First-principles data

r2SCAN meta-GGA gives MnFe3Pt5 (space group No. 8) a modulus of rigidity (G) of 72 GPa and an elastic modulus (E) of 193 GPa.
r2SCAN meta-GGA predicts that Na2CuAl3Si3 (space group Imm2) has an E_f of -0.09 eV per atom.
r2SCAN meta-GGA predicts that Y2GeWO8 (space group No. 119) has a weighted surface energy of the Wulff shape of 0.82 J/m2, an area fraction of the dominant facet family in the Wulff shape of 42 %, an equilibrium morphology flatness of 1, an elongation of the Wulff shape of 1.53, a sphericity of the equilibrium crystal shape of 0.90 and a 5 nm particle formation energy of -2.800 eV per atom.
r2SCAN meta-GGA gives LiCaLaWO6 (space group No. 4) a bulk modulus B of 101 GPa.